With ωB97M-V/SMD//B3LYP-D4, we obtain for the second intermediate in the aqueous cleavage of the Si-N bond of Si(NH2)3-N(SiH3)2 (a cluster model of silicon nitride) by water (helped by ethylenediamine) (3 further explicit waters, etchant at 1 mol/L, associative path; at this point: adduct) a Wiberg bond index of the Si–N bond to the leaving group of 0.65, a partial charge on the central Si from IAO population analysis of 1.71 e, an IAO partial charge of the leaving nitrogen atom of -1.33 e and a Wiberg bond order of the new Si–O bond of 0.63.
With ωB97M-V/SMD//B3LYP-D4, we obtain for the fourth intermediate in the aqueous cleavage of the Si-N bond of Si(NH2)3-N(SiH3)2 (a cluster model of silicon nitride) by two HF (3 further explicit waters, etchant at 1 mol/L, its parts already together, associative path; at this point: adduct) a Wiberg bond index of the Si–N bond to the leaving group of 0.39, a partial charge on the central Si from IAO population analysis of 1.78 e and an IAO partial charge of the leaving nitrogen atom of -1.08 e.
With ωB97M-V/SMD//B3LYP-D4, we obtain for the first intermediate in the aqueous cleavage of the Si-N bond of Si(NHSiH3)F2-NHSiH3 (a cluster model of silicon nitride) by H3PO4 (3 further explicit waters, etchant at 1 mol/L, associative path; at this point: adduct) a Wiberg bond index of the Si–N bond to the leaving group of 0.79, a partial charge on the central Si from IAO population analysis of 1.85 e, an IAO partial charge of the leaving nitrogen atom of -1.18 e and a Wiberg bond order of the new Si–O bond of 0.58.
Calculations on the second intermediate in the aqueous cleavage of the Si-N bond of Si(NH2)3-NH2 (a cluster model of silicon nitride) by HO2⁻ (keeping its O-O bond) (3 further explicit waters, etchant at 1 mol/L, associative path; at this point: adduct) with ωB97M-V/SMD//B3LYP-D4 yield a Wiberg bond index of the Si–N bond to the leaving group of 0.72, a partial charge on the central Si from IAO population analysis of 1.71 e, an IAO partial charge of the leaving nitrogen atom of -1.02 e and a Wiberg bond order of the new Si–O bond of 0.58.
Calculations on the sixth intermediate in the aqueous cleavage of the Si-N bond of Si(NH2)2F-NHSiH3 (a cluster model of silicon nitride) by HF (6 further explicit waters, etchant at 1 mol/L, associative path; at this point: adduct) with ωB97M-V/SMD//B3LYP-D4 yield a Wiberg bond index of the Si–N bond to the leaving group of 0.42, a partial charge on the central Si from IAO population analysis of 1.83 e, an IAO partial charge of the leaving nitrogen atom of -0.92 e and a Wiberg bond order of the new Si–O bond of 0.60.
Calculations on the third intermediate in the aqueous cleavage of the Si-N bond of Si(OH)3-NH2 (a cluster model of silicon nitride) by F⁻ (1 further explicit water, etchant at 1 mol/L, associative path; at this point: adduct) with ωB97M-V/SMD//B3LYP-D4 yield a Wiberg bond index of the Si–N bond to the leaving group of 0.35, a partial charge on the central Si from IAO population analysis of 1.85 e, an IAO partial charge of the leaving nitrogen atom of -0.77 e and a Wiberg bond order of the new Si–F bond of 0.47.
With ωB97M-V/SMD//B3LYP-D4, we obtain for the second transition state in the aqueous cleavage of the Si-N bond of Si(NH2)3-NHBH2 (a cluster model of SiBN) by F⁻ (3 further explicit waters, etchant at 1 mol/L, associative path; at this point: Si-N breaks and H transfer) a Wiberg bond index of the Si–N bond to the leaving group of 0.30, a partial charge on the central Si from IAO population analysis of 1.77 e and an IAO partial charge of the leaving nitrogen atom of -0.87 e.
With ωB97M-V/SMD//B3LYP-D4, we obtain for the fifth transition state in the aqueous cleavage of the Si-N bond of SiF3-NHSiH3 (a cluster model of silicon nitride) by H2F3⁻ (3 further explicit waters, etchant at 1 mol/L, associative path; at this point: Si-N breaks) a Wiberg bond index of the Si–N bond to the leaving group of 0.05, a partial charge on the central Si from IAO population analysis of 2.04 e and an IAO partial charge of the leaving nitrogen atom of -1.02 e.
Calculations on the first transition state in the aqueous cleavage of the Si-N bond of Si(OPO(OH)2)(OH)2-NHSiH3 (a cluster model of nitride in phosphoric acid) by water (helped by H3PO4) (3 further explicit waters, etchant at 1 mol/L, associative path; at this point: Si-O forms) with ωB97M-V/SMD//B3LYP-D4 yield a Wiberg bond index of the Si–N bond to the leaving group of 0.52, a partial charge on the central Si from IAO population analysis of 1.89 e, an IAO partial charge of the leaving nitrogen atom of -0.95 e and a Wiberg bond order of the Si–O bond being formed of 0.19.
With ωB97M-V/SMD//B3LYP-D4, we obtain for the first transition state in the aqueous cleavage of the Si-N bond of Si(NHSiH3)(NH2)2-NHSiH3 (a cluster model of silicon nitride) by HF2⁻ (3 further explicit waters, etchant at 1 mol/L, associative path; at this point: Si-F forms) a Wiberg bond index of the Si–N bond to the leaving group of 0.80, a partial charge on the central Si from IAO population analysis of 1.75 e, an IAO partial charge of the leaving nitrogen atom of -1.18 e and a Wiberg bond order of the Si–F bond being formed of 0.13.
Calculations on the sixth transition state in the aqueous cleavage of the Si-N bond of Si(NH2)2(OH)-NHSiH3 (a cluster model of silicon nitride) by acetic acid (3 further explicit waters, etchant at 1 mol/L, associative path; at this point: H transfer) with ωB97M-V/SMD//B3LYP-D4 yield a Wiberg bond index of the Si–N bond to the leaving group of 0.45, a partial charge on the central Si from IAO population analysis of 1.75 e and an IAO partial charge of the leaving nitrogen atom of -0.94 e.
With ωB97M-V/SMD//B3LYP-D4, we obtain for the first TS along the Si-N cleavage path for attack of H₃PO₄ on the silicon nitride model cluster Si(NH₂)₂(OH)-NHSiH₃ (solvent: water) (3 further explicit waters, etchant at 1 mol/L, associative path; at this point: Si-O forms and 3 H transfers) a Wiberg bond index of the Si–N bond to the leaving group of 0.77, a partial charge on the central Si from IAO population analysis of 1.76 e, an IAO partial charge of the leaving nitrogen atom of -1.19 e and a Wiberg bond order of the Si–O bond being formed of 0.36.
With ωB97M-V/SMD//B3LYP-D4, we obtain for the first transition state in the aqueous cleavage of the Si-N bond of SiF3-NHSiH3 (a cluster model of silicon nitride) by HF with HCl (3 further explicit waters, etchant at 1 mol/L, its parts already together, associative path; at this point: Si-F forms) a Wiberg bond index of the Si–N bond to the leaving group of 0.85, a partial charge on the central Si from IAO population analysis of 2.06 e, an IAO partial charge of the leaving nitrogen atom of -1.22 e and a Wiberg bond order of the Si–F bond being formed of 0.05.
With ωB97M-V/SMD//B3LYP-D4, we obtain for the third intermediate in the aqueous cleavage of the Si-N bond of Si(NHSiH3)2(OH)-NHSiH3 (a cluster model of silicon nitride) by water (helped by ethylenediamine) (3 further explicit waters, etchant at 1 mol/L, associative path; at this point: adduct) a Wiberg bond index of the Si–N bond to the leaving group of 0.33, a partial charge on the central Si from IAO population analysis of 1.75 e and an IAO partial charge of the leaving nitrogen atom of -0.95 e.
With ωB97M-V/SMD//B3LYP-D4, we obtain for the third transition state in the aqueous cleavage of the Si-N bond of Si(NH2)3-NHSi(NH2)3 (a cluster model of silicon nitride) by HF (3 further explicit waters, etchant at 1 mol/L, associative path; at this point: H transfer) a Wiberg bond index of the Si–N bond to the leaving group of 0.48, a partial charge on the central Si from IAO population analysis of 1.75 e and an IAO partial charge of the leaving nitrogen atom of -0.95 e.
With ωB97M-V/SMD//B3LYP-D4, we obtain for the first transition state in the aqueous cleavage of the Si-N bond of Si(NHSiH3)3-NH2 (a cluster model of silicon nitride) by HF with H3O⁺ (3 further explicit waters, etchant at 1 mol/L, its parts already together, associative path; at this point: Si-F forms and 2 H transfers) a Wiberg bond index of the Si–N bond to the leaving group of 0.54, a partial charge on the central Si from IAO population analysis of 1.75 e, an IAO partial charge of the leaving nitrogen atom of -0.78 e and a Wiberg bond order of the Si–F bond being formed of 0.11.
Calculations on the second transition state in the aqueous cleavage of the Si-N bond of Si(NH2)F2-NHSiH3 (a cluster model of silicon nitride) by HF with H3O⁺ (3 further explicit waters, etchant at 1 mol/L, its parts already together, associative path; at this point: 3 H transfers) with ωB97M-V/SMD//B3LYP-D4 yield a Wiberg bond index of the Si–N bond to the leaving group of 0.78, a partial charge on the central Si from IAO population analysis of 1.93 e and an IAO partial charge of the leaving nitrogen atom of -1.18 e.
With ωB97M-V/SMD//B3LYP-D4, we obtain for the first transition state for H₃PO₄-assisted hydrolysis of the Si–N bond in the silicon nitride cluster model Si(NH₂)₂F-NH₂ in aqueous solution (3 further explicit waters, etchant at 1 mol/L, associative path; at this point: Si-O forms) a Wiberg bond index of the Si–N bond to the leaving group of 0.57, a partial charge on the central Si from IAO population analysis of 1.91 e, an IAO partial charge of the leaving nitrogen atom of -0.81 e and a Wiberg bond order of the Si–O bond being formed of 0.05.
Calculations on TS2 for H₃PO₄-assisted Si–N hydrolysis of Si(NH₂)₃-NHSiF₃ (Si3N4 cluster model) in water (3 further explicit waters, etchant at 1 mol/L, associative path; at this point: H transfer) with ωB97M-V/SMD//B3LYP-D4 yield a Wiberg bond index of the Si–N bond to the leaving group of 0.71, a partial charge on the central Si from IAO population analysis of 1.75 e and an IAO partial charge of the leaving nitrogen atom of -1.21 e.
Calculations on the intermediate in the aqueous cleavage of the Si-N bond of Si(OH)3-NH2 (a cluster model of silicon nitride) by OH⁻ (no further explicit waters, etchant at 1 mol/L, associative path; at this point: adduct) with ωB97M-V/SMD//B3LYP-D4 yield a Wiberg bond index of the Si–N bond to the leaving group of 0.31, a partial charge on the central Si from IAO population analysis of 1.80 e and an IAO partial charge of the leaving nitrogen atom of -0.77 e.
Calculations on the fourth intermediate in the aqueous cleavage of the Si-N bond of Si(NH2)2(OH)-NHSiH3 (a cluster model of silicon nitride) by water (3 further explicit waters, in pure water, associative path; at this point: adduct) with ωB97M-V/SMD//B3LYP-D4 yield a Wiberg bond index of the Si–N bond to the leaving group of 0.36, a partial charge on the central Si from IAO population analysis of 1.75 e and an IAO partial charge of the leaving nitrogen atom of -0.93 e.
Calculations on TS2 for Si–N bond cleavage in Si(CH₃)₃-NHSiH₃ (SiCN cluster model) by aqueous OH⁻ (3 further explicit waters, etchant at 1 mol/L, associative path; at this point: Si-N breaks and H transfer) with ωB97M-V/SMD//B3LYP-D4 yield a Wiberg bond index of the Si–N bond to the leaving group of 0.37, a partial charge on the central Si from IAO population analysis of 1.48 e and an IAO partial charge of the leaving nitrogen atom of -1.07 e.
Calculations on the first transition state in the aqueous cleavage of the Si-N bond of Si(NH2)F2-NHSiH3 (a cluster model of silicon nitride) by HF (3 further explicit waters, etchant at 1 mol/L, associative path; at this point: Si-F forms and 4 H transfers) with ωB97M-V/SMD//B3LYP-D4 yield a Wiberg bond index of the Si–N bond to the leaving group of 0.81, a partial charge on the central Si from IAO population analysis of 1.94 e, an IAO partial charge of the leaving nitrogen atom of -1.20 e and a Wiberg bond order of the Si–F bond being formed of 0.14.
Calculations on the third transition state in the aqueous cleavage of the Si-N bond of Si(NH2)2F-N(SiH3)2 (a cluster model of silicon nitride) by water (3 further explicit waters, in pure water, associative path; at this point: H transfer) with ωB97M-V/SMD//B3LYP-D4 yield a Wiberg bond index of the Si–N bond to the leaving group of 0.67, a partial charge on the central Si from IAO population analysis of 1.83 e and an IAO partial charge of the leaving nitrogen atom of -1.34 e.
Calculations on the third transition state in the aqueous cleavage of the Si-N bond of Si(NHSiH3)2F-NHSiH3 (a cluster model of silicon nitride) by F⁻ (3 further explicit waters, etchant at 1 mol/L, associative path; at this point: Si-F forms) with ωB97M-V/SMD//B3LYP-D4 yield a Wiberg bond index of the Si–N bond to the leaving group of 0.66, a partial charge on the central Si from IAO population analysis of 1.79 e, an IAO partial charge of the leaving nitrogen atom of -1.20 e and a Wiberg bond order of the Si–F bond being formed of 0.19.
With ωB97M-V/SMD//B3LYP-D4, we obtain for the first transition state in the aqueous cleavage of the Si-N bond of Si(NH2)3-NHSiH3 (a cluster model of silicon nitride) by acetic acid (3 further explicit waters, etchant at 1 mol/L, associative path; at this point: Si-O forms and H transfer) a Wiberg bond index of the Si–N bond to the leaving group of 0.78, a partial charge on the central Si from IAO population analysis of 1.74 e, an IAO partial charge of the leaving nitrogen atom of -1.19 e and a Wiberg bond order of the Si–O bond being formed of 0.18.
With ωB97M-V/SMD//B3LYP-D4, we obtain for the first intermediate in the aqueous cleavage of the Si-N bond of Si(OH)3-NH2 (a cluster model of silicon nitride) by acid hydrolysis with H3O⁺ (4 further explicit waters, etchant at 1 mol/L, associative path; at this point: adduct) a Wiberg bond index of the Si–N bond to the leaving group of 0.45, a partial charge on the central Si from IAO population analysis of 1.87 e and an IAO partial charge of the leaving nitrogen atom of -0.77 e.
With ωB97M-V/SMD//B3LYP-D4, we obtain for the first intermediate in the aqueous cleavage of the Si-N bond of Si(NH2)2F-NHSiH3 (a cluster model of silicon nitride) by HF with H3PO4 (3 further explicit waters, etchant at 1 mol/L, its parts already together, associative path; at this point: adduct) a Wiberg bond index of the Si–N bond to the leaving group of 0.81, a partial charge on the central Si from IAO population analysis of 1.87 e and an IAO partial charge of the leaving nitrogen atom of -1.18 e.
With ωB97M-V/SMD//B3LYP-D4, we obtain for the first intermediate in the aqueous cleavage of the Si-N bond of Si(NHSiH3)(OSiH3)(OH)-NHSiH3 (a cluster model of silicon oxynitride) by F⁻ (3 further explicit waters, etchant at 1 mol/L, associative path; at this point: adduct) a Wiberg bond index of the Si–N bond to the leaving group of 0.73, a partial charge on the central Si from IAO population analysis of 1.81 e, an IAO partial charge of the leaving nitrogen atom of -1.18 e and a Wiberg bond order of the new Si–F bond of 0.43.
With ωB97M-V/SMD//B3LYP-D4, we obtain for the third intermediate in the aqueous cleavage of the Si-N bond of Si(OSiH3)2(NH2)-NHSiH3 (a cluster model of silicon oxynitride) by water (helped by H3PO4) (3 further explicit waters, etchant at 1 mol/L, associative path; at this point: adduct) a Wiberg bond index of the Si–N bond to the leaving group of 0.47, a partial charge on the central Si from IAO population analysis of 1.78 e and an IAO partial charge of the leaving nitrogen atom of -0.93 e.
With ωB97M-V/SMD//B3LYP-D4, we obtain for the intermediate in the aqueous cleavage of the Si-N bond of Si(NH2)3-N(SiH3)2 (a cluster model of silicon nitride) by NH2O⁻ (3 further explicit waters, etchant at 1 mol/L, associative path; at this point: adduct) a Wiberg bond index of the Si–N bond to the leaving group of 0.64, a partial charge on the central Si from IAO population analysis of 1.69 e, an IAO partial charge of the leaving nitrogen atom of -1.32 e and a Wiberg bond order of the new Si–O bond of 0.42.
Calculations on the second intermediate for Si-N bond breaking in wet etching of silicon nitride by aqueous OH⁻ (cluster model Si(NH₂)₂F-NHSiH₃) (3 further explicit waters, etchant at 1 mol/L, associative path; at this point: adduct) with ωB97M-V/SMD//B3LYP-D4 yield a Wiberg bond index of the Si–N bond to the leaving group of 0.33, a partial charge on the central Si from IAO population analysis of 1.80 e, an IAO partial charge of the leaving nitrogen atom of -0.96 e and a Wiberg bond order of the new Si–O bond of 0.73.